DFT (r2SCAN) run on zirconium(IV) carbide(111) surface in Fm-3m, #225, 16.3 Å slab, with a stepped cut in a cell of 6.66 × 6.66 Å at 60°, for the Zr atom 1.33 Å below the outermost atom (remark: may depend on the slab's thickness; r2SCAN probably overstates the clean faces' magnetism) finished: net Bader charge = 1.59 e, nearest Zr–C separation = 2.214 Å, atomic magnetic moment = 0.17 μB
DFT (r2SCAN) run on lead sulphide(110) surface in Fm-3m, #225, 16.9 Å slab cut with a step profile, in-plane cell lengths 5.98 and 8.45 Å, Pb lying 0.02 Å inward of the outermost atom (remark: may depend on the slab's thickness) finished: net Bader charge = 1.00 e, nearest Pb–S separation = 2.726 Å
DFT (r2SCAN) run on tungsten silicide(100) surface in I4/mmm, #139, C11b phase, slab thickness 16.1 Å, cut with a stepped surface, lateral cell dimensions 3.21 × 15.60 Å, for W lying 0.01 Å beneath the highest surface atom finished: net Bader charge = 0.05 e, nearest W–Si separation = 2.512 Å
DFT (r2SCAN) run on elemental silicon(311) surface in Fd-3m, #227, Si atom 0.97 Å beneath the outermost atom on one side of a stepped slab, thickness 18.0 Å, in-plane cell 7.69 Å × 13.33 Å, cell angle 73° finished: net Bader charge = -0.18 e, minimum Si-Si distance = 2.281 Å
DFT (r2SCAN) run on hafnium dioxide(001) surface in P21/c, #14, baddeleyite structure, axes a < b < c, β = 100°, 15.6 Å slab, cut between atomic planes 0.21 Å apart, with O outermost on both sides, reconstructed in a cell of 5.11 × 10.36 Å, on one of the slab's two faces, for the O atom 0.08 Å below the outermost atom finished: net Bader charge = -1.22 e, minimum O–Hf separation (smallest of its 2 different values) = 1.927 Å, nearest-neighbor O–Hf distance (larger of 2 distinct values) = 1.928 Å
DFT (r2SCAN) run on TiN in Fm-3m, (110) surface, 16.5 Å slab, with a stepped cut in a cell of 4.23 × 5.98 Å, for the N atom 1.42 Å below the outermost atom (remark: r2SCAN probably overstates the clean faces' magnetism) finished: net Bader charge = -1.72 e, nearest N–Ti separation = 1.913 Å
DFT (r2SCAN) run on iron monoaluminide(100) surface in Pm-3m, #221, 17.0 Å slab, cut between atomic planes 1.42 Å apart, with Fe outermost on one side and Al on the other, reconstructed in a cell of 2.84 × 5.68 Å, on the side cut with Fe outermost, for the Fe atom 1.42 Å below the outermost atom (remark: a lower, probably false magnetic state was set aside) finished: net Bader charge = -0.68 e, minimum Fe-Fe distance = 2.318 Å
DFT (r2SCAN) run on LiF in Fm-3m, (110) surface, 15.5 Å slab, with a stepped cut in a cell of 3.99 × 5.64 Å, for the F atom 1.37 Å below the outermost atom finished: net Bader charge = -0.91 e, nearest F–Li separation = 1.867 Å
DFT (r2SCAN) run on titanium(IV) carbide(311) surface in Fm-3m, #225, 15.7 Å slab, cut between atomic planes 0.65 Å apart, with C outermost on one side and Ti on the other, reconstructed in a cell of 5.30 × 6.12 Å at 107°, on the side cut with C outermost, for the C atom 0.13 Å below the outermost atom (remark: may depend on the slab's thickness; r2SCAN probably overstates the clean faces' magnetism) finished: net Bader charge = -0.89 e, minimum C-C distance = 1.335 Å, atomic magnetic moment = 0.01 μB
DFT (r2SCAN) run on silicon(IV) oxide(0001) surface in P3121, #152, α-quartz structure, 16.2 Å slab, cut between atomic planes 0.54 Å apart, with O outermost on both sides, reconstructed in a cell of 4.91 × 8.51 Å, for the Si atom 0.70 Å below the outermost atom (remark: may depend on the slab's thickness; the slab may have begun to change phase, so it may depend on the thickness) finished: net Bader charge = 3.25 e, nearest Si–O separation = 1.609 Å
DFT (r2SCAN) run on platinum dialuminide(100) surface in Fm-3m, #225, fluorite-type structure, 17.7 Å slab, with a stepped cut in a cell of 4.17 × 8.34 Å, on one of the slab's two faces, for the Al atom 0.70 Å below the outermost atom finished: net Bader charge = 1.36 e, nearest Al–Pt separation = 2.789 Å
DFT (r2SCAN) run on common salt(110) surface in Fm-3m, #225, 15.8 Å slab cut with a step profile, in-plane cell lengths 5.60 and 7.92 Å, Cl lying 1.98 Å inward of the outermost atom finished: net Bader charge = -0.88 e, nearest Cl–Na separation = 2.672 Å